Simulation summary

At the AM05 level, a Se_O center (next to 2 Ru and 1 W) in RuWO₅ (Amm2) (1 in 20) (remark: doubtful: the cells may differ in a second way, such as a distortion that only some of them made, so their differences needn't come from the stated change) shows an electronic DOS in a window of about ±0.4 eV centered on the Fermi energy of 0.244 states/eV per atom. At the GGA-PBEsol level, ordered CdS₀.₂Te₀.₈ (I4/m) shows an electronic DOS in a window of about ±0.4 eV centered on the Fermi energy of 0.368 states/eV per atom. At the r²SCAN level, a neutral Bᵢ center in Hf₄Zr₃N₈ (C2/m) (30-atom cell) shows an electronic DOS in a window of about ±0.4 eV centered on the Fermi energy of 0.250 states/eV per atom. According to SOGGA, a Sr_Ba center in BaMg₅Al₂ (Immm) (12.5% Sr) has an electronic DOS in a window of about ±0.4 eV centered on the Fermi energy of 0.433 states/eV per atom. At the HSE level, a neutral N interstitial in TaWMo2 (Imm2) (36-atom cell) shows an electronic DOS in a window of about ±0.4 eV centered on the Fermi energy of 0.363 states/eV per atom. According to LDA, Ni₃CuAl₄ (Pmmm) has an electronic DOS in a window of about ±0.4 eV centered on the Fermi energy of 0.332 states/eV per atom. According to HSE, La5CSe4 (I4) has an electronic DOS in a window of about ±0.4 eV centered on the Fermi energy of 0.383 states/eV per atom. At the r2SCAN+rVV10 level, Ti₆AlCdP (P6̄2c) shows an electronic DOS in a window of about ±0.4 eV centered on the Fermi energy of 1.020 states/eV per atom.